Compound, Space group, Functional, Electron–phonon coupling constant times mean square phonon energy [meV²], Allen–Dynes logarithmic average frequency [meV]
ZrTa2NbB4, Pmm2, PBEsol, 482, 32.9
PtIn2, Fm-3m, PBEsol, 52, 10.2